Calculated properties

We ran RPBE//r2SCAN+rVV10 on the ligand transfer F* + Si(CH3)3(NMe2) → NMe2* + SiF(CH3)3, which hands NMe2 to a top Hf atom (originally bonded to 5 F and 3 O) on fluorinated m-HfO2(-111) with 18.3 F/nm² (1.31 nm² cell) (remark: r2SCAN+rVV10 missed its lab check on barriers; a lower path may exist; the starting site has a lower form; the surface is metastable, as it has a lower form) and found that its activation barrier (from the adsorbed state) is 1.28 eV, its transition-state energy (relative to the separated reactants) is 1.83 eV, its reverse barrier (from the adsorbed products) is 1.53 eV and its overall barrier (largest rise from any state to a later one, desorption included) is 1.83 eV.
When the ligand transfer F* + SiCl2(CH3)2 → Cl* + SiFCl(CH3)2, which hands Cl to a top Ga atom (originally bonded to 5 F) on amorphous GaF3 (1.39 nm² cell) is calculated with rev-vdW-DF2//r2SCAN+rVV10 (remark: r2SCAN+rVV10 missed its lab check on barriers; one site of one small amorphous model), the activation barrier (from the adsorbed state) is 0.30 eV, the transition-state energy (relative to the separated reactants) is -0.24 eV and the reverse barrier (from the adsorbed products) is 0.85 eV.